Simulation summary

compound	case	theory	remark	partial charge of the attacked aluminum from Bader analysis [e]	net Bader charge on the departing O [e]
a-Al3O3N	reaction Al-O + HBr → Al-Br + H-O of one molecule with one Al-O bond, at one 1.95 Å bond picked for a low transition state, with the attacked Al bonded to 4 O and 1 N, and the leaving O to 3 Al at angles of 109° and 138° to the bond, before the molecule comes	r2SCAN+rVV10	a learned potential made the glass	2.50	-1.67